Simulation summary

[rev-vdW-DF2] α-cristobalite SiO2(101) slab bearing 4.9 single silanols (≡Si-OH) per square nanometer of surface, band of the antisymmetric deformation of CH3 bonded to C (mixed with the scissor of CH2 bonded to C and N; 4 modes per cell) at the reacting site after the step O-H* + SiMe3(NEt2) → O-SiMe2(NEt2)* + CH4, 1.6 nm² cell (remark: such values missed their lab check in r2SCAN+rVV10; the product may have lower forms): ω_harm (intensity-weighted mean) = 1437 1/cm
[LAK on r²SCAN geometries] amorphous ternary oxide containing indium and gallium in a mole ratio of 1 to 5, Ga atom (bonded to 4 O; 3.94 Å from the defect) at an O vacancy holding two H (charge +2; as one H on metal and a hydroxyl; the missing O was bonded to 3 Ga; nearest metals Ga at 1.9 Å, Ga at 1.9 Å, Ga at 3.1 Å, Ga at 3.8 Å and Ga at 3.9 Å) (remark: such values missed their lab check; a learned potential made the glass): quadrupole interaction constant C_Q of the ⁷¹Ga nucleus = -15.0 MHz
[r2SCAN] BAs [F-43m], Fe on B's site at the As core of the 30° Shockley partial, Burgers vector 1/6⟨112⟩, line along ⟨110⟩, glide plane (111), core structure: glide set, with its core atoms paired along the line, one defect per 13.5 Å of line: shortest interatomic distance to Fe at the core in charge state -2 = 2.24 angstrom, q_Löwdin(Fe) at the dislocation core, defect charge q = -2 = 0.78 e, Hirshfeld-projected atomic moment of iron at the dislocation core for defect charge -2 = 2.55 μB, separation between the most favourable binding site and the centre of the dislocation core in charge state -2 = 1.5 angstrom, percentage excess in Voronoi volume, in the pristine core, at its preferred site in charge state -2 = -0.2 %
[optB88-vdW//rev-vdW-DF2] Mo(CO)6 on Si-terminated tetragonal MoSi2(112) with 4.8 preadsorbed H atoms per nm², 1.65 nm² cell (remark: the same calculation in rev-vdW-DF2 missed its lab check on clean surfaces; an adsorbed state may be short-lived; it binds differently on the clean surface): shift in adsorption energy vs. the clean surface (positive if weaker) = 0.02 eV
[HSE06] α-alumina, C–vacancy complex (CAl–VAl), charge 0, spin 1, about C1 symmetry, nucleus: C with 3 O at 1.28 to 1.29 Å, part of the defect, 6.87 Å from the atom with the most spin (remark: the ground state is unsure): A_iso(¹³C) = 0.00 MHz, ¹³C anisotropic hyperfine parameter b (A∥ = a + 2b) = 0.36 MHz, atomic spin population (Voronoi partitioning) = 0.000 electrons
[HSE06] ordered Hf0.5Zr0.5O2 [Pc], F–N complex (FO–NO), polar orthorhombic phase, Hf and Zr in alternate (001) planes, charge +1, spin 1/2, on the O site with 1 Hf and 2 Zr at a mean 2.11 Å and the O site with 2 Hf and 1 Zr at a mean 2.11 Å, about C1 symmetry, nucleus: O with 2 Hf at 2.04 to 2.17 Å and 1 Zr at 2.16 Å, 2.63 Å from the atom with the most spin (remark: this charge is never the stable one): site-projected net spin of p character (PAW sphere) = 0.040 electrons
[HSE06 on r²SCAN geometries] bulk ZnO (P63mc) in which cerium occupies 2.78% of the zinc positions (impurity density 1.2×10²¹ cm⁻³), periodic array of neutral dopants, at the undoped r2SCAN lattice, site symmetry m, no spin-orbit coupling (remark: not checked against measurements; another form is close in energy, and other methods may prefer it): εF − εc = 1.148 eV
[r²SCAN on r²SCAN+rVV10 geometries] adsorbate-free hexagonal La2O3(0001), C atom (bonded to 3 H and Si; one of 3 alike) of intact adsorbed SiMe3(NMe2), coverage 0.83 per nm²: Bader charge on C in the ground state = -0.72 e, CLS_max − CLS_min for C 1s over like atoms (initial state) = 0.10 eV
[ωB97M-V//ωB97X-D3(BJ)] gas-phase dissociation ScCl2(NMe2)⁻ → ScCl2 + NMe2⁻ (remark: not checked against measurements; unsure, as CCSD(T) disagrees): fragmentation energy at 0 K = 4.49 eV
[ωB97X-D3(BJ)] product complex of the gas-phase ligand exchange Rh(Me-amd)(CO)2 + Si2H6 → RhH(CO)2 + CH3NC(CH3)N(CH3)SiH2SiH3, singlet; Me-amd: N,N'-dimethylacetamidinate: molar entropy at 298 K and 1 bar referenced to the isolated reactants = -164.3 J/(mol K), length of the additional Rh-Si bond between the two reactants = 2.44 angstrom, Mayer bond index of the additional Rh–Si bond joining the two reactants = 0.50, length of the additional Rh-H bond between the two reactants = 1.73 angstrom, Mayer bond index of the additional Rh–H bond joining the two reactants = 0.39, sum of Hirshfeld charges on the atoms of the first reactant = 0.09 e
[binary-encounter-Bethe (BEB) theory on G0W0 levels//ωB97X-D3(BJ)] gaseous SiMe2(OtBu), name: (tert-butoxo)dimethylsilicon (remark: not checked against measurements): total electron-impact ionization cross section at 50 eV = 22.2 Å², total electron-impact ionization cross section at 70 eV = 23.4 Å², total electron-impact ionization cross section at 100 eV = 22.6 Å², total electron-impact ionization cross section at 200 eV = 17.8 Å², total electron-impact ionization cross section at 500 eV = 10.3 Å², total electron-impact ionization cross section at 1000 eV = 6.24 Å²
[HSE06 on r²SCAN geometries] In-Ga-Zn oxide (amorphous, 1:3:6 metal atomic ratio), O atom (bonded to 2 Ga and 1 Zn; 2.87 Å from the defect) at an O vacancy holding one H (charge +1; as H on metal; the missing O was bonded to 2 Ga and 2 Zn; nearest metals Zn at 1.8 Å, Ga at 1.9 Å, Ga at 2.4 Å, Zn at 2.4 Å and Ga at 3.5 Å) (remark: such values missed their lab check; a learned potential made the glass): ¹⁷O C_Q = 6.00 MHz
[r²SCAN+rVV10] InP(001)-2×4 mixed-dimer surface, clean, reaction SbH3(g) → SbH2* + H* (dissociative adsorption; SbH2 goes to the In atom and H to the P atom) at the two atoms of one dimer (bare In and bare P), 2.77 nm² cell: zero-point vibrational energy (ZPVE) correction to the barrier from the adsorbed state = -0.09 eV, zero-point correction to ETS − E(separated reactants) = -0.07 eV, ΔZPE_ads (pre-reaction state) = 0.02 eV, zero-point-energy change from the separated reactants to the product = 0.05 eV
[LAK ΔSCF on r²SCAN geometries] amorphous In-Ga-Zn oxide (In:Ga:Zn = 2:3:1), O atom (neighbours Ga at 1.85 Å (which has 4 O), In at 2.09 Å (5 O), In at 2.17 Å (5 O); 2.74 Å from the defect) at an O vacancy with one H 3.4 Å away (charge -1; as H on metal; the missing O was bonded to 2 In, 1 Ga and 1 Zn; the metals nearest to the vacant site are In at 1.5 Å, In at 1.8 Å, In at 2.6 Å, In at 2.8 Å and Ga at 3.4 Å) (remark: not checked against measurements; a learned potential made the glass; metals trap two of the electrons, and in HSE06 such forms are almost never as stable as charge +1; without the cell's charged background, about 0.2 eV higher per unit of positive charge): O 1s BE shift vs. mean O BE of the defect-free film = 0.35 eV
[r²SCAN-D4//ωB97X-D3(BJ)] gas-phase dissociative ionization e⁻ + Co(CO)(NO)(NMe3) → Co(NO)(NMe3)⁺ + CO + 2 e⁻ (remark: not checked against measurements; a ground state's spin is unsure): thermochemical threshold at 0 K = 7.89 eV
[LAK on r²SCAN geometries] Zn2SnO4 (P4122) with 12.5% W substitution for Zn (3.1×10²¹ cm⁻³), periodic array of neutral dopants, site beside 6 O, at the undoped r2SCAN lattice, site symmetry 2, no spin-orbit coupling (remark: not checked against measurements): carrier group velocity at the Fermi surface divided by that of the pristine host band, corrected for the array's zone folding = 0.92, spectral weight of the unfolded band at the Fermi surface = 96 %, W character of the band at the Fermi surface = 2.3 %, replaced-atom character of the undoped band at the Fermi surface = 2.0 %
[r²SCAN+rVV10] a shorted capacitor of polar (Pca21) Hf0.5Zr0.5O2 (001) between Si-ended CoSi2(001) electrodes, 8 cation planes thick, ordered alloy, fluorite-type CoSi2 strained to fit the film, abrupt single-domain model, polarization counted from cubic fluorite, with 1 O added for each outermost cation at its top interface, polarized away from the top interface, planes counted from the interface that the polarization points away from (remark: not checked against measurements; the electrode is strained by up to 5.1%): local density of states at the Fermi energy in cation plane 7 = 0.0033 per eV per cation, local density of states at the Fermi energy in cation plane 8 = 0.095 per eV per cation
[r2SCAN] monoclinic zirconia, Ni at the Zr position (NiZr), net spin 1 μB at charge -1 and 2 μB at charge -2 (remark: the host also self-traps holes; such barriers missed their lab check, and real ones can be far lower): Marcus activation energy for hole capture by the defect in charge state -2 = 0.01 eV
[HSE06] 4H-silicon carbide [P6_3mc], Cl–N complex (ClC–NC), 4H polytype, charge +1, spin 1/2, on the hexagonal site of C and the hexagonal site of C, about C1 symmetry, nucleus: Si with 4 C at 1.88 to 1.90 Å and 1 Si at 2.64 Å, 2.64 Å from the atom with the most spin: atomic spin population (Voronoi partitioning) = 0.057 electrons, site-projected net spin of s character (PAW sphere) = 0.002 electrons, site-projected net spin of p character (PAW sphere) = 0.003 electrons, atomic d spin population ρd (PAW sphere) = 0.014 electrons
[PBEsol] β-Si3N4(0001) with 6.0 NH2/nm² and 6.0 NH/nm², band of the Si-N stretch of NH bonded to Hf and Si (one mode per cell) at the reacting site after the step N-Hf(NH2)(NMe2)2* + NH3 → N-Hf(NH2)2(NMe2)* + HNMe2 (earlier: Hf(NMe2)4 binds at N-H and loses NMe2 as HNMe2, then NH3 replaces the grafted group's NMe2 with NH2, releasing HNMe2), 1.5 nm² cell (remark: such values missed their lab check in r2SCAN+rVV10; another conformer than in r2SCAN+rVV10; the product may have lower forms): harmonic vibrational frequency = 886 1/cm
[r²SCAN with semicore states] amorphous ternary oxide containing indium and gallium in a mole ratio of 1 to 2, O atom (bonded to 1 In and 2 Ga at 1.89 to 2.06 Å), defect-free, quenched sample 3 (remark: such values missed their lab check; a learned potential made the glass): ¹⁷O C_Q = 4.59 MHz
[r²SCAN+rVV10] Si(OEt)4 adsorbed on bare Ti(0001), coverage 0.84 per nm², intact (remark: the slab's magnetism is unchecked; the slab's magnetism is probably much exaggerated; at best metastable, as a reacted form is lower in r2SCAN+rVV10): ΔΦ_ads = -1.32 eV, modulus of the adsorbate's Hirshfeld-projected spin magnetic moment = 0.64 μB
[HSE06 on r²SCAN+rVV10 geometries] anatase-structured TiO2–SnO2 ordered as a (001) superlattice, 2 and 1 cation planes in turn, stress-free (remark: not checked against measurements): energy relative to 0.667 anatase TiO2 + 0.333 rutile SnO2 = 151.0 meV per formula unit
[RPBE//rev-vdW-DF2] BCl on Rh(100) (remark: the same calculation in rev-vdW-DF2 missed its lab check): reaction energy to form it from the gases BH3, HCl and H2 = -2.60 eV
[DD-r²SCAN] Si2N2O [Cmc21], Cr on Si's site, net spin 2 μB at charge 0 and 3 μB at charge -1 (remark: such values missed their lab check): Eem^vert (e⁻ capture, initial q = 0) = 3.07 eV, vertical photoionization energy for electron emission from charge state -1 = 5.57 eV, vertical emission energy for recombination of a valence band hole with the defect in charge state -1 = 2.48 eV, vertical hole photoionization energy of the defect in charge state 0 = 4.98 eV
[r2SCAN] In-Ga-Zn oxide (amorphous, 10:1:1 metal atomic ratio), O atom (bonded to 3 In and 1 Zn; to 4 In without the defect; 3.85 Å from the defect) at an O vacancy holding two H (charge +2; as one H on metal and a hydroxyl; the missing O was bonded to 3 In and 1 Ga; nearest metals Ga at 1.8 Å, In at 2.2 Å, In at 2.5 Å, In at 2.8 Å and In at 3.6 Å) (remark: not checked against measurements; a learned potential made the glass; includes a lasting rearrangement of the glass; without the cell's charged background, about 0.2 eV higher per unit of positive charge; with the core hole its sign may differ): initial-state contribution to the O 1s binding energy shift from the average over O atoms in the defect-free film = 0.09 eV, O 1s binding energy shift in the initial-state approximation, relative to the same atom without the defect = 0.10 eV
[rev-vdW-DF2 with HSE06 band edges] ordered Ga0.5Al0.5Sb [P-4m2], Zn at the Ga position (ZnGa), an ordered alloy, with the pure elements as reservoirs (remark: not checked against measurements): ΔHf (EF = E_VBM + Eg/2) = 0.22 eV, favored charge state for the Fermi level at the gap center = -1 e
[binary-encounter-Bethe (BEB) theory on G0W0 levels//ωB97X-D3(BJ)] gaseous SiH2(NMe3), name: dihydrido(trimethylamine)silicon (remark: not checked against measurements): total electron-impact ionization cross section at 50 eV = 16.1 Å², total electron-impact ionization cross section at 70 eV = 16.5 Å², total electron-impact ionization cross section at 100 eV = 15.6 Å², total electron-impact ionization cross section at 200 eV = 11.9 Å², total electron-impact ionization cross section at 500 eV = 6.82 Å², total electron-impact ionization cross section at 1000 eV = 4.09 Å²
[r2SCAN] amorphous InGaZnO4 (cooled at 3 K/ps), O atom (bonded to 2 In and 1 Ga; 2.89 Å from the defect) at an O vacancy holding one H (charge +1; as H on metal; the missing O was bonded to 2 In and 2 Zn; nearest metals Zn at 1.9 Å, In at 2.0 Å, Zn at 2.3 Å, In at 2.4 Å and Ga at 3.4 Å) (remark: such values missed their lab check; a learned potential made the glass): ¹⁷O C_Q = 3.26 MHz, asymmetry parameter of the nuclear quadrupole interaction = 0.35
[r²SCAN with HSE06 band edges] cubic SrTiO3 [Pm-3m], As on O's site, in the growth that favours it most, with chemical potentials relative to the elements of -0.14 eV for As and -4.27 eV for O (remark: not checked against measurements): ΔHf (EF = E_VBM + Eg/2) = 1.17 eV
[HSE06 on r²SCAN geometries] amorphous ternary oxide containing gallium and zinc in a mole ratio of 1 to 2, O atom (bonded to 1 Ga and 2 Zn; 2.80 Å from the defect) at interstitial H (charge -1; as a hydroxyl; nearest metals Zn at 2.3 Å, Zn at 2.4 Å, Zn at 2.6 Å, Zn at 2.7 Å and Ga at 3.0 Å) (remark: such values missed their lab check; a learned potential made the glass; metals trap two of the electrons, and in HSE06 such forms are almost never as stable as charge +1; includes a lasting rearrangement of the glass): ¹⁷O C_Q = 5.89 MHz
[PW6B95-D3(BJ)//ωB97X-D3(BJ)] the gas-phase ligand exchange Rh(hfac)(CO)2 + BH3 → RhH(CO)2 + BH2OC(CF3)(CHC(CF3)(O)), hfac: hexafluoroacetylacetonate (remark: not checked against measurements): enthalpy of reaction at 298 K = -2.9 kJ mol⁻¹